| formula | system | method | remark | workfunction [eV] |
|---|---|---|---|---|
| Fe2AsCl | 2D sheet, -0.8% uniaxial strain along a shortest lattice vector | GGA-PBEsol | doubtful | 5.27 |
| MoVS4 | sheet, -1.6% uniaxial strain in its plane, at right angles to a shortest lattice vector | PW91 | - | 5.89 |
| TiHfPTe2 | sheet | GGA-PBEsol | - | 4.98 |
| Cr3Se4 | 2D sheet, +2% uniaxial strain along a shortest lattice vector | HSE | doubtful: this k-mesh is coarse for a metal | 5.08 |
| Sn2SiTe4Se2 | 2D sheet | r²SCAN | - | 5.28 |
| TiSSe | 2D sheet, -2.4% uniaxial strain in its plane, at right angles to a shortest lattice vector | GGA-PBEsol | - | 5.51 |
| GeSSe | sheet, -1.2% uniaxial strain in its plane, at right angles to a shortest lattice vector | DFT-LDA | doubtful | 5.53 |
| Ta3CrSe8 | 2D sheet | GGA-PBEsol | - | 4.70 |
| Zn2SeTe | sheet | GGA-PBE | - | 4.59 |
| MoTaS2Te2 | 2D sheet | GGA-PBE | - | 4.46 |
| SnSTe | 2D sheet | HSE | doubtful: this k-mesh is coarse for a metal | 5.05 |
| MoReS4 | sheet, -0.8% biaxial strain in its plane | GGA-PBE | - | 4.49 |
| Ti2GeO2 | 2D sheet | WC | doubtful | 5.20 |
| NbWS4 | sheet, +1.5% biaxial strain in its plane | GGA-PBE | - | 5.96 |
| Nb2Se3Te | 2D sheet, +3% biaxial strain in its plane | DFT-LDA | doubtful | 5.74 |
| TaWSe4 | sheet | RPBE | - | 5.20 |
| TiZrSe2Te2 | 2D sheet, on the lattice of HfZrSe2Te2 | GGA-PBE | doubtful | 4.92 |
| PdTaNbS6 | sheet, +3% biaxial strain in its plane | AM05 | - | 5.57 |
| Nb2SSe3 | 2D sheet, on the lattice of Re2SSe3 | r²SCAN | doubtful | 5.45 |
| NiFePBr | 2D sheet, +1.6% uniaxial strain in its plane, at right angles to a shortest lattice vector | r²SCAN | doubtful | 4.87 |
| TaSe2 | 2D sheet | GGA-PBE | - | 5.39 |
| SbNbTe4 | sheet | DFT-LDA | doubtful | 4.61 |
| TaSSe | 2D sheet | DFT-LDA | doubtful | 5.75 |
| GeSc2SeTe3 | 2D sheet | GGA-PBEsol | doubtful | 4.70 |
| ZrTiSe4 | 2D sheet | PBE+SOC | doubtful | 5.33 |
| TaMoSe4 | 2D sheet, -1.2% biaxial strain in its plane | GGA-PBE | - | 5.52 |
| NbTe2 | 2D sheet | GGA-PBE | - | 5.03 |
| Cu2SeTe | 2D sheet | HSE | doubtful: this k-mesh is coarse for a metal | 6.00 |
| WTaSTe3 | sheet | GGA-PBEsol | doubtful | 4.79 |
| TaSnS4 | 2D sheet | PW91 | - | 5.66 |
| PdTiMoSe6 | 2D sheet, -1.2% biaxial strain in its plane | GGA-PBE | doubtful | 5.14 |
| WS2 | 2D sheet | DFT-LDA | - | 5.13 |